Simulation summary

monoclinic zirconium dioxide (P2_1/c, #14), substitutional yttrium on the zirconium site adjacent to substitutional lanthanum on the zirconium site, charge -1, spin 1/2, about C1 symmetry, nucleus: Zr with 7 O at 2.02 to 2.37 Å, 2.08 Å from the atom with the most spin; r2SCAN on HSE06 geometries (remark: this charge is never the stable one); CQ(⁹¹Zr): -45.5 MHz; spin-up minus spin-down electron count in the atom's Voronoi cell: -0.015 electrons
aluminum nitride, substitutional zirconium on the aluminum site adjacent to substitutional germanium on the aluminum site, charge -1, spin 1/2, about Cs symmetry, nucleus: Zr with 4 N at 2.01 to 2.28 Å and 1 Ge at 2.60 Å, part of the defect and with the most spin; HSE06 (remark: not checked against measurements); CQ(⁹¹Zr): 38.1 MHz; EFG asymmetry parameter η: 0.20
ordered Hf0.5Zr0.5O2 (Pc, #7), substitutional tungsten on the hafnium site adjacent to substitutional nitrogen on the oxygen site, polar orthorhombic phase, Hf and Zr in alternate (001) planes, charge -1, spin 1, on the O site with 2 Hf and 2 Zr at a mean 2.19 Å, about C1 symmetry, nucleus: Zr with 7 O at 2.04 to 2.25 Å, 3.44 Å from the atom with the most spin; HSE06 (remark: not checked against measurements); CQ(⁹¹Zr): 18.3 MHz; EFG asymmetry parameter η: 0.87